First-principles data

DFT-HSE06 predicts that O-site P in monoclinic hafnium oxide (threefold O site, charge -1, P relaxed off the site) has an on-site force constant of P along the softest direction of 9.7 eV/Å², an on-site force constant of P along the intermediate principal axis of 12.4 eV/Å² and a P self-force constant along the stiffest principal axis of 31.9 eV/Å². r2SCAN+rVV10 gives antipolar orthorhombic (Pbca) ZrO2 with Ca on 6.25% of the cation sites and compensating vacancies on 3.12% of the O sites (clamped to the polar phase's (111) plane at +2% biaxial strain, in its own lowest orientation, one quasi-random Zr30Ca2O62 cell) (remark: not checked against measurements) a ΔE relative to the m-phase film of -27.8 meV per formula unit. rev-vdW-DF2 predicts that SiH2CH3 adsorbed on Si-terminated PtSi(011) (axes b < a < c) precovered with 4.4 PF3 per nm² (1.58 nm² cell) (remark: this method missed its lab check on clean surfaces; the layer rearranges into a lower form than its reference; the search may have missed a lower arrangement of the layer) has a ΔE_form with CH4, SiH4 and H2 gases as the energy reference of 0.12 eV and a ΔE_ads relative to the clean surface (positive = weaker adsorption) of 0.90 eV. rev-vdW-DF2//r2SCAN+rVV10 predicts that the reaction 1/2 H2(g) → H(surface) on initially bare rutile SnO2(110), after adsorbing 14.0 H per nm² (1.29 nm² cell) (remark: not checked against measurements; a rebuilt layer, which a real surface needn't reach; electrons probably enter the slab's conduction band, so it's sensitive to the cell and method; sensitive to the slab's thickness) has a mean ΔE_rxn from zero up to this coverage of -0.51 eV and a mean ΔE_rxn from 9.3 nm⁻² up to this coverage of -0.22 eV. optB88-vdW//rev-vdW-DF2 gives SiH4* → SiH3* + H* on CoSi(100) (Co/Si-terminated) with 3.2 nm⁻² of preadsorbed N,N'-dimethylacetamidinate (1.56 nm² cell, Me-amd: N,N'-dimethylacetamidinate) (remark: the same calculation in rev-vdW-DF2 missed its lab check on clean surfaces' barriers; it may split as it lands; the layer has a lower arrangement that the search missed) an activation energy from the adsorbed reactant of 0.36 eV. r2SCAN on HSE06 geometries predicts that Al-site Ga complexed with Al-site Mg in alpha-alumina (charge +2, spin 3/2, about C1 symmetry, nucleus: O with 3 Al at 1.90 to 2.00 Å, with the most spin) (remark: in a test radical the isotropic part was over 25% off the all-electron value) has a Fermi contact hyperfine coupling a_iso of ¹⁷O of -31.8 MHz and a ¹⁷O anisotropic HFCC A_aniso (A∥ = A_iso + 2A_aniso) of -36.2 MHz. harmonic transition-state theory on rev-vdW-DF2 predicts that CH3CH2CH* → CH3CH2C* + H* on Rh(100) (remark: this method missed its lab check on barriers) has a base-10 logarithm of the forward reaction rate constant in s⁻¹ at 200 °C of 12.9, a base-10 logarithm of the forward reaction rate constant in s⁻¹ at 300 °C of 12.9, a base-10 logarithm of the forward reaction rate constant in s⁻¹ at 400 °C of 12.9 and a log10 kb (s⁻¹ per site, unit coverages) at 300 °C of 5.3. PBEsol on HSE06 geometries gives O-site F complexed with a missing O atom in cubic yttrium oxide (charge 0, spin 1/2, about C1 symmetry, nucleus: F with 4 Y at 2.33 to 2.58 Å, part of the defect, 2.58 Å from the atom with the most spin) a spin density integrated over the atom's Voronoi cell of 0.039 electrons. DFT-r2SCAN gives an In atom (bonded to 6 O; 3.59 Å from the defect) at interstitial H (charge +1; as a hydroxyl; nearest metals Zn at 2.4 Å, Ga at 2.7 Å, Zn at 2.8 Å, Ga at 2.8 Å and Zn at 2.9 Å) in low-density a-InGaZnO4 (ρ = 5.53 g/cm³) (remark: such values missed their lab check, which had only other elements; a learned potential made the glass) a quadrupole coupling constant C_Q of ¹¹⁵In of 179 MHz and an asymmetry parameter η of the electric field gradient tensor of 0.21. harmonic transition-state theory on r2SCAN+rVV10//rev-vdW-DF2 gives O abstraction from HCOOH* forming CHOH* and O* on Ru(10-15) functionalized with 1.8 acac per nm² (1.69 nm² cell, acac: acetylacetonate) (remark: the same calculation in rev-vdW-DF2 missed its lab check on clean surfaces' barriers; the barrier may be far too high, as the path may not begin at the reactant's lowest pose; the barrier may be too low, as DFT didn't follow the whole path) a base-10 logarithm of the forward reaction rate constant in s⁻¹ at 200 °C of 3.8, a base-10 logarithm of the forward reaction rate constant in s⁻¹ at 300 °C of 5.4, a base-10 logarithm of the forward reaction rate constant in s⁻¹ at 400 °C of 6.5 and a log10 kb (s⁻¹ per site, unit coverages) at 300 °C of -1.7. optB86b-vdW predicts that 3 layers of InSe stacked AbbA CaaC AbbA (anion sites in capitals) (sites lettered from the bottom, anions in capitals) (remark: not checked against measurements; sensitive to the choice of valence shells) has an interlayer binding energy per interface of 18.83 meV/Å^2. DFT-r2SCAN gives an O atom (bonded to 3 Ga; 3.09 Å from the defect) at an O vacancy holding one H (charge +1; as H on metal; the missing O was bonded to 3 Ga; nearest metals Ga at 1.7 Å, Ga at 2.0 Å, Ga at 2.3 Å, Ga at 3.3 Å and In at 3.5 Å) in amorphous In-Ga oxide (In:Ga = 1:1) (remark: such values missed their lab check; a learned potential made the glass) a ¹⁷O quadrupolar coupling constant C_Q of 5.03 MHz and an asymmetry parameter η of the electric field gradient tensor of 0.67. LDA on r2SCAN+rVV10 geometries gives a free-standing (101) film of 6 cation layers cut from tetragonal (P42/nmc) ZrO2 (indexed on a 3.6 × 3.6 × 5.2 Å cell, with 2 H2O taken up on each face, doped with 2 N for O and 1 O vacancy per 45 Å² cell, dopants in the second cation layer) (remark: not checked against measurements; includes a lasting rearrangement of the host; sensitive to the arrangement of H) a change in vacuum-level offset upon doping (face nearer the dopants minus far face) of -0.47 eV. DFT-PBEsol predicts that the H adatom on the (111) surface of iridium in #225 (unreconstructed, with the B step (close-packed, with a triangular microfacet), on the vicinal (332) surface with terraces 12.5 Å wide, one H per 8.1 Å of step, with H in the terrace's middle, bonded to 2 Ir of the terrace) (remark: not checked against measurements; on a coarse k-mesh; may be a saddle) has an E − E(most stable mid-terrace site) of 0.06 eV. HSE06 on r2SCAN geometries predicts that a Zn atom (bonded to 5 O; to 4 O without the defect; 3.98 Å from the defect) at interstitial H (charge -1; as H on metal; nearest metals Zn at 1.7 Å, Zn at 1.8 Å, Ga at 3.0 Å, Ga at 3.1 Å and Ga at 3.1 Å) in amorphous oxide of Ga and Zn in the atomic ratio 1:1 (remark: such values missed their lab check; a learned potential made the glass; usually not the lowest form at this charge) has a ⁶⁷Zn quadrupole coupling C_Q (eQV_zz/h) of -31.1 MHz. RPBE at r2SCAN's lattice gives Si-site Al complexed with N-site C in disilicon dinitride oxide in #36 (charge 0, C1 symmetry) a ⟨d(C–Si)⟩ over 2 Si neighbors of the defect C of 1.818 Å.